Crystal & Symmetry & Functional & Remark & Mixing energy relative to InGa$_3$AsSb$_3$ and AlGa$_3$AsSb$_3$ in the P3m1 structure [meV per atom] \\
\hline
Ga$_{6}$InAlAs$_{2}$Sb$_{6}$ & Cm, monoclinic & LDA & doubtful: it includes the strain energy of another functional's geometry & -0.520 \\